Simulation summary

r²SCAN gives CuAl$_2$AsSe$_2$ (space group I$\bar{4}$m2, no. 119) a mean electron mass of 0.21 electron masses.